Computed values

Crystal	Space group	Case	Theory	Remark	CBM effective mass [m_0]	experiment
trigonal BaCdO2	P3_121, no. 152	-	PBEsol	-	0.40	-
orthorhombic BeZnTe2	Pna2_1, no. 33	-	PBEsol	doubtful	0.36	-
orthorhombic BaHf4O9	Pmmn, no. 59	-	PBEsol	-	0.53	-
trigonal Mg3Cd2HgSe6	P3m1, no. 156	under 4 GPa	r2SCAN	-	0.15	-
monoclinic RbKAgAs	P2_1/m, no. 11	-	HSE06	-	0.28	-
rhombohedral ordered Hg0.125Cd0.375Zn0.5Te	R3m, no. 160	+2.4% [0001]/[1-100] shear strain	r2SCAN	-	0.08	-
rhombohedral AgNi2IO6	R3, no. 146	-	HISS	not the ground state	0.38	-
Ag2CdSiS2Se2	C2	+0.8% uniaxial strain along [010]	r2SCAN	-	0.17	-
monoclinic MgCu2SiSSe3	Cm, no. 8	+1.6% biaxial strain parallel to (001)	MS2	-	0.18	-
rhombohedral LaAlO3	R-3c	+4.5% shear strain between [0001] and [11-20]	SCAN	-	0.61	-
triclinic C12H36Cl12O6S6Tc3	P-1, no. 2	under 3 GPa	HSE06	doubtful	4.54	-
rhombohedral ordered K0.5Na0.5SrCl3	R3, no. 146	+2.25% strain applied along the [11-20] axis	PBEsol+D3(BJ)	-	0.43	-
monoclinic C10H10F6IN2P	C2/m, no. 12	-	LDA	doubtful	2.62	-
monoclinic ordered Cs2Na0.5Li0.5BP2	Cm, no. 8	-	r2SCAN	-	0.56	-
trigonal CdHg5S5Se	P3m1, no. 156	-	HSE06	-	0.05	-
rhombohedral NaBrF6	R-3m, no. 166	-	PBEsol+D3(BJ)	doubtful	2.48	-
tetragonal MnBr2	P4/nbm, no. 125	-	PBEsol	-	1.00	-
Li14P2N6O3	P-3	+1.2% biaxial strain in the (0001) plane	TPSS	-	0.61	-
tetragonal NiZnC4N4	P4_2/mcm, no. 132	under 3 GPa	MS2	-	1.72	-
orthorhombic YCrO3	-	+1.6% strain applied along the [100] axis	r2SCAN+rVV10	not the ground state; doubtful: the result may have an error that comes from the set-up or the analysis	1.61	-
monoclinic AuInGeSe2S2	C2, no. 5	uniaxial ε_[100] = +1.6%, ε⊥ = 0	r2SCAN	-	0.16	-
orthorhombic C2N2Te2Se	Pnma, no. 62	under 1 GPa	HSE06+D3(BJ)	-	0.59	-
N-Nb2O5	-	-1.2% biaxial strain parallel to (001)	HSE06	-	0.70	unstrained Nb2O5 (phase not stated): electron mass 3 m_e (density-of-states)
monoclinic Ag2HgSiSTe3	Cm, no. 8	-	r2SCAN	-	0.14	-